Q: What does DFT-r2SCAN give for the InAlCl$_{4}$ (102) surface (P2$_{1}$/c, no. 14)?
A: The surface energy is 0.1 J m-2.

Task: estimate the DFT-r2SCAN result for Ti7SnO16 (P21/m).
Answer: net magnetization 0.0 μB per atom

Task: estimate the HSE06+D3 result for wurtzite BeS (P6$_{3}$mc, no. 186).
Answer: net magnetization 0.0 μB per atom

Q: What does r2SCAN+rVV10 give for Rb2PtP2 (Cmcm) (elements: metals) (remark: another defect is cheaper)?
A: The minimum site-exchange energy of two unlike atoms is 2.44 eV.

Q: What does DFT-HSE06 give for Si$_{3}$As (P$\bar{3}$m1, no. 164)?
A: The calculated band gap is 0.9 eV.

Task: estimate the DFT-r2SCAN result for LiBaCdInSe4 (I-4).
Answer: cell volume per atom 28 Å³/atom

Q: What does DFT-r2SCAN give for Ni$_{16}$CuSn$_{3}$GePTeSe (I4mm, no. 107)?
A: The cell volume per atom is 13 Å³/atom.

Task: estimate the DFT-r2SCAN result for Pt2AuAl (P4/nmm).
Answer: volumetric mass density 16.65 g/cc, E$_{coh}$ per atom 5.25 eV atom⁻¹ and electronic density of states at the Fermi level N(E$_{F}$) 0.27 per eV per atom

Q: What does DFT-r2SCAN give for the Co$_{2}$OsGe$_{4}$Te$_{2}$ (100) surface (P2$_{1}$/c, no. 14) (nonmagnetic calculation)?
A: The ionisation energy is 5.1 eV.

Task: estimate the optB86b-vdW result for NaLi$_{5}$MgTe$_{4}$ (Pmmn, no. 59).
Answer: net magnetization 0.0 μB per atom

Task: estimate the r2SCAN+rVV10 result for a neutral Bi vacancy in SrPb2Bi (P4/mmm).
Answer: ΔM$_{tot}$ per vacancy 0.00 Bohr magnetons

Task: estimate the DFT-r2SCAN result for SrCa$_{3}$O$_{4}$ (Pm$\bar{3}$m, no. 221).
Answer: ε$_{elec}$ from r2SCAN 3.53

Task: estimate the r2SCAN+U result for the Al$_{3}$VO$_{6}$ (100) surface (P$\bar{1}$, no. 2).
Answer: surface energy 1.7 J m-2

Q: What does DFT-PBEsol give for ScW$_{2}$Mo (P4/nmm, no. 129)?
A: The elastic shear modulus is 83 GPa and the elastic modulus is 212 GPa.

Task: estimate the DFT-PBEsol result for CaScSb (P4/nmm, no. 129).
Answer: cell volume per atom 26 Å³/atom

Q: What does DFT-r2SCAN give for NaLi$_{15}$O$_{8}$ (R3m, no. 160)?
A: The cell volume per atom is 8 Å³/atom.